* ordered Sc0.125Al0.875N (Cm, no. 8), Na atom occupying an Al lattice site, ordered alloy, Wyckoff position 2a, coordinated by 4 N at an average distance of 1.91 Å: DFT (r2SCAN) (remark: this charge state isn't settled) distance between Na and its nearest neighbor N in the +4 charge state 2.22 angstrom, Δr(Na) from the lattice site, q = +4 2.03 angstrom, distance between Na and its nearest neighbor N in the -1 charge state 2.18 angstrom, Δr(Na) from the lattice site, q = -1 0.09 angstrom